Simulation summary

Q: What does r²SCAN with a full core hole give for an O atom (of a hydroxyl; neighbours Zn at 1.91 Å (which has 3 O), Ga at 1.95 Å (4 O); H at 0.972 Å; 0.97 Å from the defect) at interstitial H (charge +1; as a hydroxyl; nearest metals Zn at 2.4 Å, Ga at 2.5 Å, Zn at 2.7 Å, Zn at 3.3 Å and Zn at 3.3 Å) in low-density amorphous InGaZnO$_{4}$ (4.75 g/cm³) (smeared by 1 eV, energy axis anchored to the peak position measured for ZnO) (remark: such values missed their lab check; a learned potential made the glass; includes a lasting rearrangement of the glass)?
A: The oxygen K-edge photoabsorption onset (defined by σ reaching 0.25 Mb) is 533.70 eV, the normalized first moment of the O K-edge XAS spectrum over 528–548 eV is 539.33 eV, the position of the 1st of 2 absorption peaks at the O K edge is 536.6 eV and the energy of the 2nd of 2 maxima in the oxygen K-edge X-ray absorption spectrum is 544.7 eV.